Calculated properties

LAK ΔSCF on r2SCAN geometries run on melt-quenched amorphous InGaZnO4 (quench rate 270 K/ps), In atom (neighbours O at 2.13, 2.13, 2.14, 2.16, 2.30 and 2.42 Å; nearest metal Zn at 3.01 Å), quenched structure 4, no defects (remark: not checked against measurements; a learned potential made the glass) finished: indium 3d core-level binding energy minus its mean value in the film without defects = 0.02 eV